DFT results

TlPm(SO$_{4}$)$_{2}$ (C2/m, monoclinic) was studied in r²SCAN shifted to the HSE06 gap, where its refractive index at 589 nm for light polarized at 6° to a equals 1.64, its index of refraction for b-polarized light (589 nm) equals 1.64 and its RI at 589 nm (close to the ab-plane normal) equals 1.67.